DFT results

third transition state in the aqueous cleavage of the B-O bond of B(OH)2-OSi(OH)3 (a cluster model of borosilicate glass) by HCl, 3 further explicit waters, etchant at 1 mol/L, its parts already together, associative path; at this point: B-O breaks
functional: ωB97M-V/SMD//B3LYP-D4
B-O Wiberg bond order (bond to the leaving group): 0.28
intrinsic atomic orbital charge on the central B: 0.73 e
intrinsic atomic orbital charge on the leaving O: -0.84 e